According to RPBE//rev-vdW-DF2, adsorbed N2O → adsorbed NO + adsorbed N on Ru(0001) bearing 3.1 Me-amd ligands per nm² (1.59 nm² cell, Me-amd: N,N'-dimethylacetamidinate) (remark: the top lies below the separated reactants or products) has an ETS relative to the gas-phase reactant of 0.40 eV. At the DFT-r2SCAN level, H at an interstitial site complexed with a La dopant on a Ca site in α-calcium fluoride (charge 0, C4v symmetry, atom: the defect's H, with 1 La, 8 F and 3 Ca as neighbours) shows a largest wavenumber from the one-atom partial Hessian (rest of the lattice frozen) of 1089 cm⁻¹, a ν̃_E (intermediate-stiffness axis, all other atoms fixed) of 951 cm⁻¹ and a lowest vibrational wavenumber from the single-atom partial Hessian (all other atoms frozen) of 943 cm⁻¹. At the DD-RSH-CAM level, Sr on Ge's site in cristobalite-like GeSe2 (I-42d) shows a closest strontium–selenium distance, charge state -2 of 2.90 angstrom and an off-center displacement of Sr (charge state -2) of 0.06 angstrom. According to DFT-HSE06, a Pd dopant on a Ge site in α-germanium selenide (remark: less sure for a partly filled d or f shell) has a (0/-1) level relative to the valence band maximum of 0.61 eV, a (0/-1) level's depth below the conduction band minimum of 0.76 eV, a (-1/-2) level relative to the valence band maximum of 0.87 eV and a (-1/-2) level's depth below the conduction band minimum of 0.50 eV. At the DFT-r2SCAN level, an O atom (bonded to 1 In and 2 Ga; 3.46 Å from the defect) at interstitial H (charge -1; as H on metal; nearest metals Ga at 1.5 Å, Ga at 2.8 Å, Ga at 3.0 Å, Ga at 3.3 Å and In at 3.4 Å) in amorphous indium gallium oxide with an atomic In:Ga ratio of 1:2 (remark: such values missed their lab check; a learned potential made the glass; usually not the lowest form at this charge) shows an electric quadrupole coupling constant C_Q of the O-17 nucleus of 4.70 MHz and a η (EFG) of 0.81. At the optB88-vdW//rev-vdW-DF2 level, cyclo[CH(SiH3)CHCHCHCH] adsorbed on Mo/Si-terminated tetragonal MoSi2(110) (remark: the same calculation in rev-vdW-DF2 missed its lab check on binding energies; some starts fell apart, so it may be short-lived) shows a harmonic free energy of adsorption at 10 Pa and 200 °C of -0.77 eV, a harmonic free energy of adsorption at 10 Pa and 300 °C of -0.45 eV and a harmonic free energy of adsorption at 10 Pa and 400 °C of -0.14 eV. At the r2SCAN molecular dynamics level, the S PKA in tungsten disulfide (WS2) (2H polytype, bonded to 3 W, 150-atom cell at 0 K, at r2SCAN+rVV10's lattice, kicked about 3° off [000-1], 128° from pointing at a bonded neighbour, on a line that passes 0.2 Å from the W atom 4.7 Å ahead) (remark: not checked against measurements; not every stronger kick left damage; from the kinematics of one head-on collision with a free atom) shows a threshold Xe ion energy for any lasting displacement damage of 13.8 eV and a minimum incident electron energy to transfer the threshold displacement energy (any surviving defect) of 114 keV. At the r2SCAN+rVV10 level, the reaction O-H* + BCl3 → O-BCl2* + HCl (first ligand exchange) on hydroxylated monoclinic HfO2(001), with 7.6 bridging OH per nm² (1.06 nm² cell) shows a vibrational zero-point contribution to the energy barrier from the adsorbed state of 0.00 eV, a zero-point vibrational energy (ZPVE) correction to the transition state energy with respect to the isolated reactants of 0.04 eV, a zero-point energy correction to the adsorption energy before reaction of 0.04 eV and a ΔZPE (separated reactants → separated products) of -0.09 eV. At the DFT-r2SCAN level, an In atom (bonded to 6 O; 2.76 Å from the defect) at interstitial H (charge -1; as a hydroxyl; nearest metals Ga at 2.5 Å, Ga at 2.6 Å, In at 2.8 Å, Ga at 2.8 Å and Ga at 3.6 Å) in amorphous multicomponent oxide with In, Ga and Zn cations in a mole ratio of 1:4:1 (remark: not checked against measurements; a learned potential made the glass; metals trap two of the electrons, and in HSE06 such forms are almost never as stable as charge +1; without the cell's charged background, about 0.2 eV higher per unit of positive charge; with the core hole its sign may differ) shows an initial-state In 1s binding energy relative to the average for indium in the defect-free film of -0.39 eV and an initial-state ΔBE(In 1s) vs. the same atom without the defect of -0.13 eV. According to PBEsol on HSE06 geometries, P on Si's site in ZrSiO4 (I41/amd) (charge -2, spin 1/2, about C1 symmetry, nucleus: Zr with 8 O at 2.10 to 2.34 Å, 3.1 Å from the atom with the most spin) (remark: this charge is never the stable one) has a ⁹¹Zr nuclear quadrupole coupling constant (NQCC) of 33.8 MHz and a spin-up minus spin-down electron count in the atom's Voronoi cell of 0.056 electrons. At the r2SCAN+rVV10 level, the band of the antisymmetric N-C stretch of CH3 bonded to N (2 modes per cell) at the reacting site after the step Al-O-H* + Hf(NMe2)4 → Al-O-Hf(NMe2)3* + HNMe2 (earlier: AlMe3 monomer binds at O-H and loses Me as CH4, then H2O replaces the grafted group's Me with OH, releasing CH4 (twice)) on Q³ α-cristobalite SiO2(101) surface (4.9 SiOH nm⁻²) (1.6 nm² cell) (remark: such values missed their lab check in r2SCAN+rVV10; the product may have lower forms) shows a harmonic freq. (intensity-weighted avg.) of 1164 cm⁻¹ and a harmonic frequency of the deuterated isotopologue (D replacing H) of 1159 cm⁻¹. At the DFT-r2SCAN level, an O atom (bonded to 1 In and 3 Zn at 1.95 to 2.08 Å) (the lower in coupling of 2 such) in amorphous indium zinc oxide with an atomic In:Zn ratio of 1:3 (defect-free, quenched sample 5) (remark: such values missed their lab check; a learned potential made the glass) shows an electric quadrupole coupling constant C_Q of the O-17 nucleus of 1.62 MHz and a η (EFG) of 0.59.